| Formula | System | Method | Remark | Result |
|---|---|---|---|---|
| gaseous Al(CH2tBu)Cl2 | - | PBE0-D3(BJ) | - | Al-C distance (centre to ligand) 1.941 Å; Al-Cl distance (centre to ligand) 2.096 Å; intrinsic atomic orbital charge on the central Al 1.03 e; Bader charge on the central Al 2.33 e |
| gas-phase ion-pair formation e⁻ + n-C5H12 → CH3CH2CH2CH2CH2⁺ (rearranged) + H⁻ + e⁻ | parent molecule: pentane | CCSD(T)//ωB97X-D3(BJ) | not checked against measurements | thermochemical threshold energy at 0 K 10.55 eV |
| antipolar orthorhombic (Pbca) HfO2 doped with 3.12 cat.% Ba, charge-compensated by oxygen vacancies on 1.56% of the O sites | +2% biaxial strain relative to the polar phase's (001) plane, lowest-energy orientation for this phase, one Hf31BaO63 SQS cell | r²SCAN+rVV10 | - | volume per cation site 33.83 Å³; mean in-plane stress (positive if tensile) 6.0 GPa |
| (101)-oriented α-cristobalite SiO2 with a single-silanol surface concentration of 4.9 × 10¹⁴ cm⁻² | O atom (in C7H11HfO2; bonded to C and Hf; accepting an H bond from O) of the adsorbed product of the step O-Hf(MeCp)2(OMe)* + H2O → O-Hf(MeCp)(OH)(OMe)* + MeCpH (earlier: Hf(MeCp)2Me(OMe) binds at O-H and loses Me as CH4), 0.61 nm⁻² coverage | r²SCAN+rVV10 | the product may have lower forms | bond length O-C 1.41 Å; bond length O-Hf 1.94 Å; hydrogen-bond length from H to its acceptor (accepted from O) 1.87 Å; height above the adsorbate-free surface's top heavy atom 1.6 Å |
| Si | Se_{Si}-F_{i} associate, charge 0, C1 but nearly Cs symmetry, local vibrational mode: the only one, mainly a stretch of Si-F | RPBE at r²SCAN's lattice | - | harmonic wavenumber (64-site cell, one k-point) 770 cm-1 |
| loss of one H atom from adsorbed CHC(O)O to the Mo(321) surface, leaving CC(O)O* and H* | - | harmonic transition-state theory on r²SCAN+rVV10//rev-vdW-DF2 | the same calculation in rev-vdW-DF2 missed its lab check on barriers | log10 of the forward rate constant in s⁻¹ (200 °C) 9.5; log10 of the forward rate constant in s⁻¹ (300 °C) 10.2; log10 of the forward rate constant in s⁻¹ (400 °C) 10.7; log10 of the backward rate constant in s⁻¹ (300 °C, per site at unit coverages) 3.8 |
| aqueous conversion of [La(HPO4)(H2O)8]⁺ (capped square antiprismatic, singlet, ligand bound by 1 phosphoryl O, protonated at phosphoryl O) to [La(HPO4)(H2O)7]⁺ (tricapped trigonal prismatic, singlet, ligand bound by 2 phosphoryl O, protonated at phosphoryl O) | balanced by liquid water; ligand, in any protonation state: phosphate | ωB97M-V/SMD//B3LYP-D4 with no outer waters | not checked against measurements | standard Gibbs energy change at 25 °C -4.7 kJ/mol |
| cyclo[CH(SiCl)CHCHCHCH] adsorbed on Si-terminated ZrSi2(021) (axes c < a < b) | - | rev-vdW-DF2 | - | net Bader charge on the adsorbate -1.20 e; work function change on adsorption (one adsorbate per 0.92 nm²) -0.50 eV; highest harmonic wavenumber of the adsorbate 3111 cm-1 |
| clean Cu(111) | surface Cu atom (bonded to 9 Cu, and to Hf of the adsorbate; 0.1 Å below the adsorbate-free surface's top heavy atom; one of 2 alike) beside intact adsorbed Hf(OMe)4, 1.14 nm⁻² coverage | RPBE ΔSCF on r²SCAN+rVV10 geometries | its lab check passed, but had no case like this | core-level Cu 2p3/2 binding energy (from the Fermi level, calibrated to one measured line) 932.70 eV; core-level Cu 2p3/2 binding-energy shift (relative to the substrate's own line) -0.11 eV |
| bare W(110) versus amorphous Si3N4 with 4.3 NH2 and 4.3 NH per nm² | initial uptake of methoxo(methyl)bis(methylcyclopentadienyl)hafnium after the inhibitor 3-hexyne (100 Pa; a layer with a one-molecule gap in each cell wherever it stays), precursor at 10 Pa | transition-state theory on rev-vdW-DF2//r²SCAN+rVV10 (no better than guessing on published processes) | this method missed its lab check on sticking probabilities; first steps on ideal surfaces, not a film's selectivity; one patch of a glass that a learned potential made; the slab has a lower form; this approach missed its lab check on selectivity; uptake on W(110) is rough | log10 of the uptake rate on W(110) over that on Si3N4 (150 °C) 0.3; log10 of the uptake rate on W(110) over that on Si3N4 (250 °C) 0.4; log10 of the uptake rate on W(110) over that on Si3N4 (350 °C) 0.5 |
| the reaction CH3NC* → CH2NC* + H* on Ru/Si-terminated CsCl-type RuSi(110) | - | harmonic transition-state theory on r²SCAN+rVV10//rev-vdW-DF2 | the same calculation in rev-vdW-DF2 missed its lab check on barriers | log10 of the forward rate constant in s⁻¹ (200 °C) -2.2; log10 of the forward rate constant in s⁻¹ (300 °C) -0.1; log10 of the forward rate constant in s⁻¹ (400 °C) 1.4; log10 of the backward rate constant in s⁻¹ (300 °C, per site at unit coverages) 7.6 |
| amorphous phase of InGaZnO4 (3 K/ps quench) | O atom (bonded to 2 In and 1 Zn; 3.16 Å from the defect) at interstitial H (charge +1; as a hydroxyl; nearest metals Ga at 2.5 Å, Ga at 2.6 Å, In at 2.6 Å, In at 2.7 Å and In at 2.7 Å) | HSE06 on r²SCAN geometries | such values missed their lab check; a learned potential made the glass | quadrupole coupling C_Q of ¹⁷O 4.61 MHz |